Formula; Space group; Theory; Remark; ΔE_f [eV atom⁻¹]
Cd₂Zn₄S₅Se; No. 156; WC; doubtful: it includes the strain energy of another functional's geometry; -0.66
Hf₂Ir₂Co₂InSi; No. 115; DFT (PBEsol); -; -0.47
HfTa₆P₄; No. 187; DFT-LDA; doubtful: it includes the strain energy of another functional's geometry; -0.79
Rh₂Pt₃; No. 166; DFT (PBEsol); -; -0.01
ZrNb₃Ru; No. 160; PET-OMat-S (machine-learned potential); -; -0.11
Ni₂Cu₅; No. 166; PET-OMat-S (machine-learned potential); -; 0.01
Nb₂Sn₃Ge; No. 43; DFT (PBEsol); -; -0.19
AgSn; No. 194; PET-MAD-S 1.6 (machine-learned potential); -; 0.11
CaHgGe; No. 194; PET-OMat-S (machine-learned potential); -; -0.43
BaV₂HfO₆; No. 123; DFT (r2SCAN); -; -2.78
TaRhPtZn; No. 119; RPA@r2SCAN; -; -0.64
MoPt₃Se₅Te₃; No. 156; r2SCAN+rVV10; -; -0.33